β-NbRu by PET-OMat-S (machine-learned potential) (remark: without LO-TO splitting) → highest Γ-point phonon frequency 130 cm⁻¹